HfPt2S2Se4 in P3m1, neutral Se vacancy (site 3 of 4), 36-atom cell; r2SCAN+D3(BJ); mean outward displacement of first-shell atoms from the defect site: 0.064 Å; largest displacement magnitude among host-lattice atoms: 0.092 Å
TaWMo2 in Imm2, neutral W-on-Mo antisite (next to 2 Mo, 4 Ta and 2 W), 36-atom cell; DFT (r2SCAN); mean outward displacement of first-shell atoms from the defect site: 0.004 Å; largest displacement magnitude among host-lattice atoms: 0.008 Å
Sc5Rh6Ga in Immm, V_{Sc}[0] defect (site 2 of 3), supercell size: 24 atoms; DFT (r2SCAN) (remark: doubtful: the result may have an error that comes from the set-up or the analysis); mean outward displacement of first-shell atoms from the defect site: -0.038 Å
Y2Pd4Ga3Ge in P-4m2, V_{Pd}[0] defect (site 2 of 3), supercell size: 30 atoms; DFT (r2SCAN); mean outward displacement of first-shell atoms from the defect site: -0.241 Å; largest displacement magnitude among host-lattice atoms: 0.261 Å
Pt7Ag5 in P2/m, Pt_{Ag}[0] defect (next to 8 Ag and 4 Pt), supercell size: 24 atoms; DFT (r2SCAN); mean outward displacement of first-shell atoms from the defect site: -0.008 Å; largest displacement magnitude among host-lattice atoms: 0.054 Å
Cd2HgZn2S5 in Cm, neutral Hg-on-Zn antisite (site 2 of 2), 30-atom cell; DFT (r2SCAN); mean outward displacement of first-shell atoms from the defect site: 0.190 Å; largest displacement magnitude among host-lattice atoms: 0.198 Å
TiMnO4 in P2/c, neutral Mn vacancy, 24-atom cell; DFT (r2SCAN) (remark: not the ground state); mean outward displacement of first-shell atoms from the defect site: 0.158 Å; largest displacement magnitude among host-lattice atoms: 0.244 Å
Cd4S2SeTe in Amm2, Cd_{Te}[0] defect, supercell size: 32 atoms; DFT (r2SCAN); mean outward displacement of first-shell atoms from the defect site: -0.069 Å; largest displacement magnitude among host-lattice atoms: 0.759 Å
TaW5Mo6 in Immm, Mo_{W}[0] defect (site 2 of 3), supercell size: 24 atoms; DFT (r2SCAN); mean outward displacement of first-shell atoms from the defect site: -0.002 Å; largest displacement magnitude among host-lattice atoms: 0.003 Å
PtNi3Al4 in I4/mmm, Al_{Pt}[0] defect, supercell size: 32 atoms; DFT (r2SCAN); mean outward displacement of first-shell atoms from the defect site: 0.049 Å; largest displacement magnitude among host-lattice atoms: 0.073 Å
MgCd3S3Se in Pm, V_{Cd}[0] defect (site 2 of 3), supercell size: 32 atoms; DFT (r2SCAN); mean outward displacement of first-shell atoms from the defect site: -0.409 Å; largest displacement magnitude among host-lattice atoms: 0.883 Å
Y3RuAl3Sn2 in P31m, neutral Y vacancy, 27-atom cell; DFT (r2SCAN); mean outward displacement of first-shell atoms from the defect site: -0.036 Å; largest displacement magnitude among host-lattice atoms: 0.115 Å